Calculated properties

## Hf<sub>2</sub>CoCu<sub>3</sub>Al<sub>2</sub> (P3m1)
r²SCAN results
lattice parameter a: 4.132 Å
lattice parameter c: 7.978 Å

## MgLa<sub>2</sub>Ge<sub>2</sub> (P4/mbm), neutral La self-interstitial (La<sub>i</sub>), 30-atom cell
PBEsol results
density of states within about 0.4 eV of the Fermi energy: 0.471 states/eV per atom